Simulation summary

According to r2SCAN+U, calcium ferrite (CaFe2O4) (space group P21/m) has a net magnetization of 0.00 μB per atom.

According to HSEsol, Ba3CaAs3 (space group R3c) (NM calculation) has a theoretical band gap Eg of 0.00 eV.

At the r2SCAN+rVV10 level, RbCr3As3 (space group P21/m) (NM calculation) shows a formation energy per atom of -0.17 eV/atom.

According to r2SCAN+U, MnAuF6 (space group I4/mmm) has a formation energy per atom of -1.90 eV/atom.

At the r²SCAN level, MnBe4Al (space group F-43m) shows a density of 3.41 g/cm3.

At the r2SCAN+rVV10 level, Ge3O4F4 (space group P21/c) shows a density of 5.31 g/cm3, an energy relative to the most stable decomposition products of 7 meV atom⁻¹ and an E_coh of 4.67 eV/atom.

According to r2SCAN+rVV10, gallium tantalate (GaTaO4) (space group Pnc2) has a mean atomic volume of 10.6 Å³ per atom.

At the r2SCAN+U level, MgV5O6 (space group R-3m) shows a theoretical band gap Eg of 2.29 eV.

At the HSE06 level, silver bismuth selenide (AgBiSe2) (space group P3m1) shows a theoretical direct band gap of 1.21 eV.

At the r²SCAN level, Cu3Mg5O8 (space group Pccm) shows a maximum on-site magnetic moment of 0.59 Bohr magnetons, a Js of 0.00 T and an E(lowest non-FM order) − E(FM) of -62 meV per magnetic atom.

According to r2SCAN+U, KTi2F7 (space group C2) has a density of 2.74 g/cm3 and an energy relative to the most stable decomposition products of 38 meV atom⁻¹.

At the r2SCAN+rVV10 level, Tl2Cd3Te4 (space group I-42d) shows a density of 7.14 g/cm3 and an E_coh of 2.41 eV/atom.